Q: What does r²SCAN give for Ru diffusion along the Σ3 (112)[1-10] symmetric tilt grain boundary in fcc Rh (remark: this method missed its lab check)?
A: The migration barrier of the pair of substitutional Ru and a vacancy on Rh sites (along [1-10]) is 1.19 eV, the migration barrier of the pair of substitutional Ru and a vacancy on Rh sites (along [11-1]) is 1.23 eV, the migration barrier of the Ru interstitial or interstitialcy (along [1-10]) is 0.86 eV and the migration barrier of the Ru interstitial or interstitialcy (along [11-1]) is 0.86 eV.